Simulation summary

Crystal & Symmetry & Case & Functional & Remark & Heat of formation [eV atom⁻¹] & measured \\
\hline
CaPbSeS & P4mm, no. 99 & - & DFT-PBEsol & - & -1.32 & - \\
SnSc2Se4 & R-3m & - & r2SCAN+rVV10 & - & -1.45 & - \\
RhSBr & P3m1, no. 156 & - & DFT (LDA) & - & -0.66 & - \\
ThBi & Imma & - & DFT-r2SCAN & - & -0.38 & - \\
Fe$_{2}$CoPd & I4/mmm, no. 139 & - & PET-OMat-S (machine-learned potential) & - & 0.03 & - \\
Hf4C3O & Cmmm & - & DFT-PBEsol & - & -1.51 & - \\
Mg3SSe2 & Immm & - & DFT-HSE06 & - & -1.45 & - \\
Hf$_{2}$SnS$_{2}$Se$_{4}$ & P3m1, no. 156 & - & PET-OMat-S+D3(BJ) (machine-learned potential) & - & -1.10 & - \\
SiCoGe & Pnma, no. 62 & - & MACE-MPA-0 (machine-learned potential) & - & -0.12 & - \\
ScNiC2 & Amm2 & - & RPA@PBEsol & doubtful: it includes the strain energy of another functional's geometry & -0.34 & - \\
Cr4Ru & I4/m & - & MACE-MPA-0 (machine-learned potential) & - & 0.09 & - \\
BaWO4 & I41/amd & - & WC & - & -2.66 & BaWO4 (I41/a): formation enthalpy -407 kcal/mol (298 K) \\
Mg3Y3PtCuAl & P-6 & - & DFT-HSE06 & doubtful: it includes the strain energy of another functional's geometry & -0.57 & - \\
NaHg & R-3m & - & DFT (LDA) & doubtful: it includes the strain energy of another functional's geometry & -0.16 & NaHg (Cmcm): formation enthalpy -42.6 kJ/mol (298 K) \\
InPbBi & Pnma, no. 62 & - & MACE-MPA-0 (machine-learned potential) & - & 0.02 & - \\
FePbGe & Ima2, no. 46 & - & DFT-PBEsol & - & 0.19 & - \\
CsHBr$_{2}$ & I4/mcm, no. 140 & - & RPA@r2SCAN & - & -1.24 & - \\
Ba4HfSn2RuO12 & R-3m & - & DFT-r2SCAN & - & -2.68 & - \\
ScPd$_{6}$Sb & P4/mmm, no. 123 & - & SevenNet-l3i5 (machine-learned potential) & - & -0.62 & - \\
Pb$_{2}$SnZnTe$_{4}$ & P4/mmm, no. 123 & - & DFT-PBEsol & - & -0.23 & - \\
HgIn$_{4}$Sb$_{4}$Se & R3m, no. 160 & - & SOGGA & - & -0.06 & - \\
PdPtCu$_{2}$O$_{4}$ & P2/m, no. 10 & - & optB88-vdW & doubtful: it includes the strain energy of another functional's geometry & -0.64 & - \\
SnInSbTe4 & - & sheet & DFT-PBEsol & - & -0.18 & - \\
Zr$_{3}$GeP & P-1, no. 2 & - & DFT-PBEsol & - & -0.93 & - \\
La5Se4S & I4/mmm & - & DFT-r2SCAN & - & -2.29 & - \\
SrFe2O6 & P-31m & - & DFT (LDA) & not the ground state; doubtful: it includes the strain energy of another functional's geometry & -2.05 & - \\
Ti$_{3}$Pb & Cmcm, no. 63 & - & DFT-PBEsol & - & -0.12 & - \\
CrMnCo$_{4}$Al$_{2}$ & R-3m, no. 166 & - & DFT-PBEsol & - & -0.29 & - \\
MoGaO$_{4}$ & Cmmm, no. 65 & - & DFT-PBEsol & - & -1.97 & - \\
TaRu4Ge3 & I4/mmm & - & PET-OMat-S (machine-learned potential) & - & -0.27 & - \\
HgCd$_{2}$S$_{2}$Se & P3m1, no. 156 & - & DFT (LDA) & - & -0.51 & - \\
Ta$_{5}$WCr$_{4}$ & P4/mmm, no. 123 & - & DFT-r2SCAN & - & 0.08 & - \\